{"compound": "cubic Mn3Ga", "space_group": "Fm-3m", "system": "+3% biaxial strain in the (111) plane", "method": "r2SCAN", "remark": "doubtful", "strain energy per atom [meV atom⁻¹]": 16.72, "average of the two in-plane principal stresses (tension taken as positive) [GPa]": 6.343}
{"compound": "orthorhombic Ta11Cr", "space_group": "#65", "system": "+2.4% biaxial strain in the (001) plane, other dimensions held", "method": "MACE-MPA-0 (machine-learned potential)", "strain energy per atom [meV atom⁻¹]": 25.39, "average of the two in-plane principal stresses (tension taken as positive) [GPa]": 8.812}